| crystal | symmetry | theory | net magnetic moment μ [Bohr magnetons per atom] |
|---|---|---|---|
| SbSc2Te | P6_3/mmc, No. 194 | r2SCAN+rVV10 | 0.0 |
| Cu2Cd2Zn5GeS10 | C2 | r2SCAN+rVV10 | 0.0 |